Simulation summary

Hf$_2$ZrInC in P4/mmm, No. 123, with the lattice vectors of Hf$_2$TiInC by r2SCAN meta-GGA -> mean distance to the nearest neighbour 2.368 Å, mean distance from the Zr site to its 2 nearest neighbours 2.122 Å
ordered Si$_{2.25}$Ge$_{0.75}$N$_4$ in P1, No. 1 by DFT-LDA (remark: doubtful: it includes the strain energy of another functional's geometry) -> formation energy -1.23 eV/atom
BaSrCuGe in R3m, No. 160 by r2SCAN+SOC -> volume 35.6 Å³/atom
Ba$_2$Ag$_2$SnAs in P$\bar{6}$m2, No. 187 by r2SCAN meta-GGA -> density of states within about 0.2 eV of the Fermi level 0.528 states/eV per atom, Drude plasma energy (mean over directions) 2.966 eV, Drude plasma energy (in the basal plane) 3.624 eV, Drude plasma energy (along c) 0.351 eV, resistivity times mean free path, ρλ (mean over directions) 37.18 10⁻¹⁶ Ω m², resistivity times mean free path, ρλ (in the basal plane) 25.65 10⁻¹⁶ Ω m²